## O3 on the (111) surface of iridium precovered with 9.7 oxygen atoms per nm², 1.03 nm² surface supercell
optB88-vdW//rev-vdW-DF2 results
remark: the same calculation in rev-vdW-DF2 missed its lab check on clean surfaces; the layer rearranges into a higher form than its reference, and a lower one may exist; it may split as it lands; an adsorbed state may be short-lived; the search may have missed a lower arrangement of the layer
change in adsorption energy from the clean surface (positive if weaker): 1.10 eV

## NH2* on C6H6-precovered Mo(110), 1.7 C6H6 nm⁻², 1.75 nm² surface supercell
RPBE//rev-vdW-DF2 results
remark: the same calculation in rev-vdW-DF2 missed its lab check on clean surfaces; the clean surface's cell may differ in width
change in adsorption energy from the clean surface (positive if weaker): 0.26 eV

## CHOH* on Ru(0001) at an EtCp precoverage of 1.3 nm⁻², 1.59 nm² surface supercell
r2SCAN+rVV10//rev-vdW-DF2 results
remark: the same calculation in rev-vdW-DF2 missed its lab check on clean surfaces; an adsorbed state may be short-lived; the clean surface's cell may differ in width
change in adsorption energy from the clean surface (positive if weaker): 0.15 eV

## Si-precovered Rh(111) slab (15.9 Si atoms/nm²) with adsorbed Rh(acac)3, 1.57 nm² cell, acac: acetylacetonate
r2SCAN+rVV10//rev-vdW-DF2 results
remark: the same calculation in rev-vdW-DF2 missed its lab check on clean surfaces; the slab's lower magnetic state isn't used; it binds differently on the clean surface
change in adsorption energy from the clean surface (positive if weaker): 2.56 eV

## atomic Cu adsorbed on Al-terminated θ-CuAl2(001) precovered with 2.7 Al per nm², 1.46 nm² surface supercell
optB88-vdW//rev-vdW-DF2 results
remark: the same calculation in rev-vdW-DF2 missed its lab check on clean surfaces; the surface itself rearranges
change in adsorption energy from the clean surface (positive if weaker): -0.53 eV